F6 Fe1 Mg1 (R-3, #148)
functional: SOGGA11
spin polarization near the Fermi level: -99.99 %
largest atomic spin magnetic moment: 1.674 μB

Co1 Mn2 Sn1 (F-43m, #216), +2% (111) biaxial strain
functional: SCAN
remark: doubtful: the run may have ended in a false, metastable or unconverged electronic or spin state
spin polarization near the Fermi level: 60.67 %
largest atomic spin magnetic moment: 3.834 μB

Au1 Co4 Lu1 (F-43m, #216)
functional: mBEEF
spin polarization near the Fermi level: -78.23 %
largest atomic spin magnetic moment: 1.683 μB

cubic perovskite BaRuO3 (Pm-3m)
functional: HSE
spin polarization near the Fermi level: -77.97 %

Au2CrO2 (P-3m1), +1% biaxial strain in the (0001) plane
functional: HISS
spin polarization near the Fermi level: 54.85 %
largest atomic spin magnetic moment: 2.624 μB
strain energy: 2.369 meV per atom
mean in-plane stress σ_∥ (positive = tensile): 2.856 GPa

TiFeCoSi (F-43m), +1.5% biaxial strain in the (001) plane
functional: DFT-LDA
remark: doubtful: the smearing may have much effect on the result
spin polarization near the Fermi level: 49.53 %
largest atomic spin magnetic moment: 0.516 μB

CeAu2Al (Fm-3m), on the lattice of CeAu2In
functional: DFT-LDA
spin polarization near the Fermi level: 43.46 %
largest atomic spin magnetic moment: 0.407 μB

Fe1 Pd1 Pt2 (P4/mmm, #123), uniaxial strain ε = +0.75% along [110]
functional: HSE
remark: doubtful
spin polarization near the Fermi level: -34.79 %

Hf1 In6 Sc4 Ti1 (I4/mmm, #139)
functional: GGA-PBEsol
spin polarization near the Fermi level: 14.94 %
largest atomic spin magnetic moment: 0.367 μB

HfMnGe (P-62m)
functional: r²SCAN
remark: doubtful: two programs disagree under PBEsol
spin polarization near the Fermi level: -11.01 %
largest atomic spin magnetic moment: 3.445 μB

Mo1 Nb1 Se1 Te3 (P3m1, #156), -1.5% (0001) biaxial strain
functional: r²SCAN+rVV10
spin polarization near the Fermi level: -29.83 %
largest atomic spin magnetic moment: 0.542 μB
strain energy: 5.652 meV per atom
mean in-plane stress σ_∥ (positive = tensile): -2.450 GPa

Re3 Se4 Te2 (P-3m1, #164)
functional: DFT-LDA
remark: doubtful
spin polarization near the Fermi level: 37.42 %
largest atomic spin magnetic moment: 0.591 μB